First-principles data

We ran HSE06@PBE on a nanosheet of GeS and found that its E_vac − E_CBM is 2.95 eV.
When a nanosheet of SnSc2Se2Te2 is calculated with DFT (LDA) (remark: doubtful), the E_vac − E_CBM is 5.30 eV.
When a nanosheet of Ge2SSe (isotropic in-plane strain of +1.2%) is calculated with DFT-PBEsol, the E_vac − E_CBM is 3.44 eV.
We ran WC on a sheet of WSSe (+1.5% uniaxial strain along a shortest lattice vector) (remark: doubtful) and found that its E_vac − E_CBM is 3.27 eV.
When a sheet of AgP2BiSe6 (+3% biaxial strain in its plane) is calculated with HSE06@PBE, the E_vac − E_CBM is 4.14 eV.
We ran DFT-r2SCAN on a nanosheet of WSeTe (remark: doubtful) and found that its E_vac − E_CBM is 4.08 eV.
When a nanosheet of InS is calculated with HSEsol, the E_vac − E_CBM is 4.15 eV.
When a nanosheet of In2TeSe is calculated with PBE+D3(BJ) (remark: doubtful), the E_vac − E_CBM is 3.76 eV.
We ran DFT-PBEsol on a sheet of In4TeSeS2 (remark: doubtful) and found that its E_vac − E_CBM is 4.21 eV.
We ran HSE06@PBE on a nanosheet of SnBiSbTe4 (in-plane uniaxial ε = +3%, ⊥ shortest lattice translation, other dimensions kept constant) and found that its E_vac − E_CBM is 4.50 eV.
We ran DFT-PBE on a nanosheet of HfSn3Se6S2 (isotropic in-plane strain of +1.5%) and found that its E_vac − E_CBM is 5.73 eV.
When a nanosheet of ZrTiSeS3O2 is calculated with DFT-r2SCAN (remark: doubtful), the E_vac − E_CBM is 4.55 eV.
When a nanosheet of CoCl2 (isotropic in-plane strain of +2.4%) is calculated with DFT-r2SCAN, the E_vac − E_CBM is 5.41 eV.
We ran DFT-PBEsol on a sheet of Sn3Se4S2 and found that its E_vac − E_CBM is 5.21 eV.
When a nanosheet of GeSe (uniaxial strain of +2.4% parallel to the shortest primitive vector) is calculated with DFT-PBEsol (remark: doubtful: the k-points may have missed a band edge, or a crossing of bands), the E_vac − E_CBM is 3.55 eV.
When a nanosheet of Sb2Se3 is calculated with DFT-PBEsol, the E_vac − E_CBM is 4.45 eV.